First-principles data

At the optB88-vdW//r2SCAN+rVV10 level, bis(ethylcyclopentadienyl)ruthenium adsorbed on a full inhibitor layer of (3-aminopropyl)triethoxysilane (bound by APTES → SiC9H22NO3* + ½ H2; 1.3 per nm²) on bare ruthenium(0001) (supercell area of 1.57 nm²) (remark: not checked against measurements) shows a molecular adsorption energy (negative if bound) of -1.17 eV.

According to transition-state theory on ωB97M-V//r2SCAN+rVV10, bis(ethylbenzene)molybdenum adsorbed on amorphous SiO2 with Si-bound CH3 groups at an areal density of 4.1 nm⁻² (surface cell area 1.45 nm², p = 10 Pa) (remark: not checked against measurements; one patch of a glass that a learned potential made; the slab may have a lower form) has a log10 of the equilibrium fractional coverage by the intact molecule, ignoring reactions (250 °C) of -6.8.

At the rev-vdW-DF2//r2SCAN+rVV10 level, Mo(CO)6 adsorbed on Cu(100)-c(2×2)-Cl (fourfold hollow sites) (supercell area of 1.01 nm²) (remark: not checked against measurements) shows a molecular adsorption energy (negative if bound) of -0.32 eV.

According to rev-vdW-DF2//r2SCAN+rVV10, H2 adsorbed on amorphous HfO2 at an OH density of 6.7 per nm² with adsorbed Ru(chd)(CO)2*, formed by loss of CO from Ru(chd)(CO)3 (supercell area of 1.19 nm²) (remark: not checked against measurements; one patch of a glass that a learned potential made) has a molecular adsorption energy (negative if bound) of -0.09 eV.

According to transition-state theory on optB88-vdW//r2SCAN+rVV10, H2 adsorbed on amorphous Al2O3 with 7.2 OH per nm², carrying the product of O-H* + MoCp2H2 → O-MoH2(C5H5)* + CpH (supercell area of 1.11 nm²) (remark: not checked against measurements; one patch of a glass that a learned potential made; the slab has a lower form) has a Arrhenius activation energy of molecular desorption (250 °C) of 0.04 eV, a log10 of the rate constant of molecular desorption in s⁻¹ (150 °C) of 12.3, a log10 of the rate constant of molecular desorption in s⁻¹ (250 °C) of 12.4, a log10 of the rate constant of molecular desorption in s⁻¹ (350 °C) of 12.4 and a log10 of the rate constant of molecular desorption in s⁻¹ (450 °C) of 12.5.

According to transition-state theory on optB88-vdW//r2SCAN+rVV10, the reaction C2H3O2* + H2O → AcOH + OH* at a full inhibitor layer of acetic acid (bound by AcOH + OH* → C2H3O2* + H2O; 4.1 per nm²) on amorphous MoO3 with 4.1 OH per nm² (a model of molybdenum's native oxide) (1.46 nm² cell, gas at 10 Pa) (remark: r2SCAN+rVV10 missed its lab check on layers' densities and losses; an upper limit; from a constrained structure, not a true saddle; one patch of a glass that a learned potential made; with estimated vibrations) has a Arrhenius activation energy of the reaction from the adsorbed state (250 °C) of 0.53 eV, a log10 of the rate constant of the reaction from the adsorbed state in s⁻¹ (250 °C) of 8.7 and a log10 of the reaction probability per collision (250 °C) of -3.4.

At the transition-state theory on r2SCAN+rVV10 level, the reaction C2H3O2* + H2 → AcOH + H* at a full inhibitor layer of acetic acid (bound by AcOH → C2H3O2* + H*; 3.2 per nm²) on clean C54-TiSi2(001) (surface cell area 1.57 nm², p = 10 Pa) (remark: this method missed its lab check on layers' densities and losses; other bonds change too; the saddle covers only part of the step; the slab has a lower form) shows a Arrhenius activation energy of the reaction from the adsorbed state (250 °C) of 0.94 eV, a log10 of the prefactor of the reaction from the adsorbed state in s⁻¹ (250 °C) of 11.5, a log10 of the rate constant of the reaction from the adsorbed state in s⁻¹ (250 °C) of 2.4, a log10 of the reverse rate constant in s⁻¹ (250 °C) of 10.9 and a log10 of the reaction probability per collision (250 °C) of -12.1.

At the transition-state theory on optB88-vdW//r2SCAN+rVV10 level, MoO2Cl2 adsorbed on a full inhibitor layer of aniline (bound by aniline → C6H6N* + ½ H2; 3.5 per nm²) on W(110) with a (2×1) array of threefold-coordinated O adatoms at a coverage of 0.5 ML (surface cell area 1.70 nm², p = 10 Pa) (remark: not checked against measurements; with estimated vibrations) shows a log10 of the equilibrium fractional coverage by the intact molecule, ignoring reactions (400 °C) of -9.9.